DFT results

formula & symmetry & case & method & remark & result \\
\hline
SnSSe (Se-Sn-S from the bottom) on HfSe2 at an upper-layer sliding of 1/6 of the long cell diagonal from AbC CbA stacking & - & sites lettered from the bottom, anions upper-case, strained to a shared lattice, AbC AcB at 1/3 & r²SCAN+rVV10 & not checked against measurements & energy relative to AbC AcB stacking 47.89 meV per unit cell; interlayer spacing between the facing atomic planes 3.520 Å; electrostatic potential step (vacuum above minus below) -252.3 mV \\
reaction of HF with Ti(OH)3–OTi(OH)3 (model compound for TiO2) that cleaves the Ti–O linkage in aqueous solution & - & etchant at 1 mol/L, no additional explicit waters, path with prior binding of the new group to the metal & ωB97M-V/SMD//B3LYP-D4 & this method missed its lab check; the metal has fewer neighbors than in many solids, so may react far more easily than its film; the metal may hold too few waters; ωB97M-V's barriers on metals are below measured ones; forms with a further bridge, which can be much lower, were left out & gas-phase electronic part of the Gibbs energy barrier at 25 °C 84.1 kJ/mol; continuum solvation part of the Gibbs energy barrier at 25 °C -11.5 kJ/mol; zero-point part of the Gibbs energy barrier at 25 °C -4.8 kJ/mol; thermal enthalpy part of the Gibbs energy barrier at 25 °C -3.7 kJ/mol; entropic (-TΔS) part of the Gibbs energy barrier at 25 °C 6.4 kJ/mol \\
W-decorated Σ9 [1-10] (221) symmetrical tilt GB in CsCl-type NiAl (W on Al sites) & - & boundary loaded with 1.35 solute atoms per nm² & RPBE & not checked against measurements; a lower structure may exist & segregation energy from the same sort of site in bulk NiAl (negative if bound) (most stable site) -0.64 eV \\
BAs (F-43m) with C on 3.12% of the B sites (1.1×10²¹ cm⁻³) & - & periodic array of neutral dopants, at the undoped r2SCAN lattice, no spin-orbit coupling & r²SCAN & not checked against measurements & Fermi level above the conduction band edge (undoped host with as many electrons in rigid bands) 0.301 eV; density of states at the Fermi level (undoped host with as many electrons in rigid bands) 6.7e+21 per eV per cm³ \\
α-cristobalite SiO2(101) surface with 4.9 single silanol groups per nm² & - & Ga atom (in C2H6Ga; bonded to H and C, and to 2 O of the surface) of the adsorbed product of the step O-GaEt2* → O-GaHEt* + CH2=CH2 (earlier: GaEt3 binds at O-H and loses Et as C2H6), at a coverage of 0.61/nm² & r²SCAN on r²SCAN+rVV10 geometries & the product may have lower forms & Bader charge of Ga (ground state) 1.45 e; Bader charge of Ga (with the core hole, counting its charge) 1.77 e; adsorbate's gain of Bader electrons with the core hole (which overstates the charge transfer) 0.24 \\
Ba4Ti3O10 member of the Ruddlesden-Popper homologous series & - & (001)-oriented film under 0% biaxial strain, space group Fmm2 (No. 42), ideal RP cell setting with a ≤ b & GGA-PBEsol & the same calculation in r2SCAN+rVV10 missed its lab check; the cell is polar, so this may be a frozen ferroelectric's response; r2SCAN+rVV10 missed a lab check of how strain shifts anatase's soft mode & soft-mode frequency along a 153 cm-1; soft-mode frequency along b 153 cm-1; soft-mode frequency along c 116 cm-1; soft-mode share of the ionic permittivity along a 0.39; soft-mode share of the ionic permittivity along b 0.39; soft-mode share of the ionic permittivity along c 0.16 \\
amorphous InGaZnO4 generated with a cooling rate of 3 K/ps & - & O atom (bonded to 1 Ga and 2 Zn; 3.05 Å from the defect) at interstitial H (charge -1; as a hydroxyl; nearest metals Ga at 2.3 Å, Zn at 2.4 Å, Zn at 2.5 Å, Zn at 2.6 Å and In at 2.6 Å) & r²SCAN & not checked against measurements; a learned potential made the glass; it may ionize in a larger cell; metals trap two of the electrons, and in HSE06 such forms are almost never as stable as charge +1; without the cell's charged background, about 0.2 eV higher per unit of positive charge; with the core hole its sign may differ & initial-state O 1s binding-energy shift (relative to its element's mean in the defect-free film) 0.05 eV; initial-state O 1s binding-energy shift (relative to the same atom without the defect) 0.27 eV \\
ferroelectric orthorhombic hafnia & - & substitutional nitrogen on the oxygen site, O site, CN = 3 (Hf), d_avg = 2.10 Å, M = 1 μB (q = 0), 0 μB (q = -1), metastable at q = -1 & HSE & - & mass-weighted displacement ΔQ between the charge states (0/-1) 2.97 amu^½ Å; largest displacement of an atom between the charge states (0/-1) 0.13 Å \\
bixbyite yttria & - & defect pair of substitutional zirconium on the yttrium site and the oxygen self-interstitial, charge +1, C1 symmetry, atom: the defect's O, with 1 O, 1 Zr and 2 Y as neighbours & r²SCAN & - & single-atom (Einstein) wavenumber (stiffest axis, with all other atoms held) 686 cm-1; single-atom (Einstein) wavenumber (middle axis, with all other atoms held) 479 cm-1; single-atom (Einstein) wavenumber (softest axis, with all other atoms held) 287 cm-1 \\
amorphous indium-zinc oxide (5:1 In:Zn) & - & O atom (bonded to 3 In and 1 Zn; 2.72 Å from the defect) at an O vacancy holding two H (charge 0; as two H on metals; the missing O was bonded to 2 In and 1 Zn; nearest metals Zn at 2.0 Å, In at 2.2 Å, In at 2.5 Å, Zn at 2.7 Å and In at 3.5 Å) & r²SCAN & such values missed their lab check; a learned potential made the glass; includes a lasting rearrangement of the glass & quadrupole coupling C_Q of ¹⁷O 2.08 MHz; field-gradient asymmetry η 0.11 \\
amorphous gallium-zinc oxide (2:1 Ga:Zn) & - & Zn atom (neighbours O at 1.92, 1.96, 2.05 and 2.08 Å; nearest metal Ga at 2.82 Å; 5.16 Å from the defect) at an O vacancy (charge +1; the missing O was bonded to 2 Ga and 1 Zn; nearest metals Ga at 1.9 Å, Zn at 2.2 Å, Ga at 2.7 Å, Ga at 3.1 Å and Ga at 3.3 Å) & HSE06 on r²SCAN geometries & not checked against measurements; a learned potential made the glass; the isotropic part lacks core polarization; this form is never the stable one in HSE06 & isotropic ⁶⁷Zn hyperfine coupling 14.9 MHz; principal ⁶⁷Zn hyperfine value (smallest in size) 14.1 MHz; principal ⁶⁷Zn hyperfine value (middle in size) 14.3 MHz; principal ⁶⁷Zn hyperfine value (largest in size) 16.2 MHz \\
amorphous In-Zn oxide (In:Zn = 1:1) & - & O atom (neighbours Zn at 1.91 Å (which has 4 O), Zn at 2.00 Å (4 O), Zn at 2.01 Å (4 O), In at 2.13 Å (4 O); 2.89 Å from the defect) at an O vacancy (charge 0; the missing O was bonded to 1 In and 2 Zn; nearest metals Zn at 1.4 Å, Zn at 1.7 Å, In at 1.9 Å, Zn at 3.4 Å and Zn at 3.5 Å) & LAK on r²SCAN geometries & such values missed their lab check; a learned potential made the glass & quadrupole coupling C_Q of ¹⁷O -1.51 MHz; field-gradient asymmetry η 0.46 \\
Ir(100) slab, initially bare, with Br surface coverage of 6.8 atoms per square nanometre & - & 1.18 nm² surface cell & rev-vdW-DF2//r²SCAN+rVV10 & r2SCAN+rVV10 missed its lab check on level shifts & work function 5.08 eV; change in work function from the unmodified surface -0.72 eV \\
formation of NH2* and H* from NH3* on the Al/Co-terminated CoAl(110) slab with I preadsorbed at an areal density of 3.3 nm⁻² & - & surface cell area 0.91 nm² & RPBE//rev-vdW-DF2 & not checked against measurements & reaction energy (each species adsorbed separately) -0.33 eV \\
HfO2 (polar orthorhombic, No. 29) doped with Ba and W on 3.12% and 3.12% of the cation sites respectively & - & stress-free, Hf30BaWO64 SQS supercell, one configuration & GGA-PBEsol & not checked against measurements & Hill bulk modulus 197 GPa; Hill shear modulus 102 GPa \\
monoclinic zirconium dioxide & - & defect pair of substitutional chlorine on the oxygen site and substitutional yttrium on the zirconium site, charge -1, spin 1/2, on the O site with 3 Zr at a mean 2.09 Å, about C1 symmetry, nucleus: Zr with 6 O at 2.09 to 2.29 Å and 1 Cl at 2.46 Å, with the most spin & HSE & hardly checked against measurements for such a metal; the orbital term is left out, and may be large; the isotropic part lacks core polarization & axial ⁹¹Zr hyperfine coupling b (A∥ = a + 2b) 10.3 MHz \\
added V atom in a-W39Si23N38 & - & optimized from starting points in the largest free-volume pockets, avg. over sites & PBEsol on r²SCAN geometries & not checked against measurements; a learned potential made the glass; the glass settled further at some sites & solution energy (against bulk V) -0.78 eV \\
inward diffusive transport of fluorine at the aluminum termination of θ-CuAl2(001) & - & 1.4 F/nm², most stable site at depth ≤ 2.15 Å → most stable site at 2.15–5 Å depth & rev-vdW-DF2 & not checked against measurements & overall barrier (without zero-point energy) 0.53 eV; zero-point correction to the barrier -0.02 eV; rate prefactor (300 °C) 5.5e+12 s⁻¹ \\
RuCl2(CO)3* on Al-terminated RuAl(100) precovered by CH3* at 5.6 nm⁻² & - & surface cell area 1.07 nm² & optB88-vdW//rev-vdW-DF2 & the same calculation in rev-vdW-DF2 missed its lab check on clean surfaces; the layer rearranges into a higher form than its reference, and a lower one may exist & adsorption energy (negative if bound) -2.93 eV \\
Al3Ni2 & P-3m1 & substitutional niobium on the aluminum site, most favorable crystallographically distinct site, rich conditions limited only by the pure elements or spontaneous vacancies, no other intermetallics or compounds included & r²SCAN & not checked against measurements & solution energy (Ni-rich, Nb from bulk Nb) 0.63 eV; solution energy (Al-rich, Nb from bulk Nb) 1.69 eV \\
second intermediate in the aqueous cleavage of the Ge-Ge bond of Ge(OGeH3)(GeH3)2-GeH3 (a cluster model of germanium under its native oxide) by water & - & 3 further explicit waters, in pure water, associative path; at this point: with the bond broken and a new group on the center & B3LYP-D4/C-PCM & - & Ge-Ge distance (bond to the leaving group) 4.385 Å \\
Al vacancy near the interface of SiO2 on the polar faces of Al0.25Ga0.75N & - & IF 1, metal-face (0001) Al0.25Ga0.75N against SiO2, depth 3.1 Å in Al0.25Ga0.75N, NN: 4 N & r²SCAN & one site in one model; the defect moves or rebonds away from this site; a broken-symmetry spin state; the same calculation in HSE06 missed its lab check & effective correlation energy U (charge +1) 0.31 eV \\
glassy As2Se3 & - & reaction As-Se + HF → As-F + H-Se of one molecule with one As-Se bond, for one 2.43 Å As–Se bond selected for low product energy, attacked As coordinated by 3 Se, leaving Se by 2 As, As–Se–As angle 88° & transition-state theory on r²SCAN+rVV10 & not checked against measurements; a learned potential made the glass; other bonds change too; the highest of 3 saddles; no tunnelling or back reaction & log10 of the prefactor in s⁻¹ (including the zero-point term, 25 °C) 13.7; log10 of the rate constant in s⁻¹ (once the molecule is beside the bond, 400 °C) 2.0; log10 of the rate per bond in s⁻¹ (in equilibrium with the gas at 1 bar, 400 °C) -1.3; log10 of the prefactor in s⁻¹ (including the zero-point term, 400 °C) 12.9; log10 of the rate constant in s⁻¹ (once the molecule is beside the bond, 900 °C) 6.4; log10 of the rate per bond in s⁻¹ (in equilibrium with the gas at 1 bar, 900 °C) 1.9 \\
ScAl & Pm-3m & Sn migration by the vacancy mechanism, starting from Sn on Sc's site and a vacancy of Sc, whose lowest pair has Sn moved to Al's site & optB86b-vdW on r²SCAN geometries & not checked against measurements; may not be converged with the cell's size; the host rearranges differently round the pair and the lone vacancy & solute-vacancy binding energy (positive if they attract) 0.57 eV \\
a-InGaZnO (In:Ga:Zn = 3:2:1) & - & O atom (of a hydroxyl; neighbours Ga at 1.97 Å (which has 5 O), In at 2.22 Å (6 O), In at 2.47 Å (6 O); H at 0.975 Å; 0.97 Å from the defect) at interstitial H (charge +1; as a hydroxyl; nearest metals Ga at 2.4 Å, In at 2.6 Å, Ga at 2.7 Å, Ga at 2.7 Å and In at 3.2 Å), broadened by 1 eV, energy scale aligned to the experimental peak of ZnO & r²SCAN with half a core hole & such values missed their lab check; a learned potential made the glass & onset of the O K-edge absorption (where the cross-section reaches 0.25 Mb) 533.63 eV; centroid of the O K-edge absorption (over 528 to 548 eV) 540.22 eV; peak energy of the O K-edge absorption (1st of 3 peaks) 538.3 eV; peak energy of the O K-edge absorption (2nd of 3 peaks) 539.9 eV; peak energy of the O K-edge absorption (3rd of 3 peaks) 542.0 eV \\
(La, P) co-doped rutile TiO2 with 1 La and 1 P on Ti sites in 16 formula units & - & most stable of the configurations considered, sp. gr. P1, a ≤ b (ideal rutile axes), single domain at 0 K, cell fixed at its stress-free shape and volume & GGA-PBEsol & the same calculation in r2SCAN+rVV10 missed its lab check; the rutile cell is partly reconstructed; the rutile cell can't hold a distortion that may lower it; the cell is polar, so this may be a frozen ferroelectric's response; undoped rutile TiO2 comes out much too soft & lowest principal static permittivity 33.6; middle principal static permittivity 95.8; highest principal static permittivity 106 \\
hafnium orthosilicate & I41/amd & defect pair of substitutional yttrium on the hafnium site and an interstitial hydrogen atom, charge -1, spin 1/2, about C1 symmetry, nucleus: O with 1 Si at 1.63 Å, 1 Hf at 2.09 Å and 1 Y at 2.41 Å, 1.9 Å from the atom with the most spin & r²SCAN on HSE06 geometries & this charge is never the stable one & quadrupole coupling eQVzz/h of ¹⁷O -3.05 MHz; net spin on the atom (in its Voronoi cell) 0.141 electrons \\
the aqueous cleavage of the In-P bond of In(OH)2(H2O)-PH2 (a cluster model of InP) by acid hydrolysis with H3O⁺ & - & 2 further explicit waters, etchant at 1 mol/L, hydrolysis & ωB97M-V/SMD//B3LYP-D4 & this method missed its lab check; the metal has fewer neighbors than in many solids, so may react far more easily than its film; the metal may hold too few waters; ωB97M-V's barriers on metals are below measured ones & Gibbs energy barrier at 25 °C (largest rise from the reactants or any minimum reached first) 91.1 kJ/mol; log10 of the Eyring rate per bond in s⁻¹ (25 °C, 1 mol/L of etchant) -3.2 \\
Ge vacancy near the SiO2/Si0.5Ge0.5(001) interface (Si0.5Ge0.5 strained to Si) & - & 6.2 Å from interface 2 on the Si0.5Ge0.5 side, at a site with 2 Ge and 2 Si nearest neighbours & HSE & one site in one model; shallow levels aren't counted & stable charge with the Fermi level at the VBM of Si0.5Ge0.5 0.00 e; stable charge with the Fermi level at the CBM of Si0.5Ge0.5 -2 e \\
ZrO2 (polar orthorhombic, No. 29) doped with Sc and W on 12.5% and 6.25% of the cation sites respectively & - & stress-free, Zr26Sc4W2O64 SQS supercell, one configuration & r²SCAN+rVV10 & - & density 6.086 g/cm³; effective polar phonon frequency 300 cm-1 \\
the aqueous cleavage of the Si-Ge bond of SiH2(GeH3)-GeH3 (a cluster model of SiGe) by OH⁻ & - & 1 further explicit water, etchant at 1 mol/L, an alternative to the lowest path found, direct path with no adduct & LC-ωPBE-D3(BJ)/SMD//B3LYP-D4 & this method missed its lab check; with so few waters the barrier may be far off; ωB97M-V's barriers for Ge and SiGe are far above those from measured etch rates & Gibbs energy barrier at 25 °C (largest rise from the reactants or any minimum reached first) 48.9 kJ/mol \\
bare β-Ga2O3(010) & - & ligand transfer O* + Hhfac → O-H* + hfac*, which hands hfac to a top Ga atom (originally bonded to 3 O), 1.37 nm² cell & rev-vdW-DF2//r²SCAN+rVV10 & not checked against measurements; the surface is metastable, as it has a lower form & reaction energy (from the separated reactants to the product, in the surface's lowest form found) -2.89 eV \\